Computed values

Q: What does TM give for Hf$_2$Si (I4/mcm) (under uniaxial strain of +2% in the [110] direction, other dimensions fixed)?
A: The average DOS within approximately ±0.2 eV of the Fermi level is 0.376 states/eV per atom, the E$_{strained}$ − E$_{unstrained}$ is 6.222 meV per atom and the σ (uniaxial, tension positive) is 5.488 GPa.

Task: estimate the r2SCAN result for WC-type MoP.
Answer: average DOS within approximately ±0.2 eV of the Fermi level 0.376 states/eV per atom, Fermi-surface average of v$_F$ 6.373 10⁵ m/s, G$_{Hill}$ 146.6 GPa, Young's modulus (Voigt–Reuss–Hill average) 362.6 GPa, c$_{11}$ 366.8 GPa and c$_{12}$ 122.4 GPa

Q: What does MS-B86bl give for Bi$_2$AsS (R-3m)?
A: The average DOS within approximately ±0.2 eV of the Fermi level is 0.458 states/eV per atom and the Fermi-surface average of v$_F$ is 8.948 10⁵ m/s.

Task: estimate the r2SCAN result for AlAu$_4$Mg$_3$ (P4/mmm).
Answer: average DOS within approximately ±0.2 eV of the Fermi level 0.281 states/eV per atom

Q: What does WC give for Hf4Ga2CN (P-3m1) (on the lattice of Ti4Ga2CN)?
A: The average DOS within approximately ±0.2 eV of the Fermi level is 0.315 states/eV per atom.

Q: What does r²SCAN+rVV10 give for NiPdV (P-6m2)?
A: The average DOS within approximately ±0.2 eV of the Fermi level is 0.712 states/eV per atom and the Fermi-surface average of v$_F$ is 4.265 10⁵ m/s.

Task: estimate the HSE06 result for SbPSe (Immm).
Answer: average DOS within approximately ±0.2 eV of the Fermi level 0.574 states/eV per atom

Task: estimate the r²SCAN-L result for W$_3$Se$_4$Te$_2$ (P-3m1) (using the Zr$_3$Se$_4$Te$_2$ cell parameters).
Answer: average DOS within approximately ±0.2 eV of the Fermi level 0.603 states/eV per atom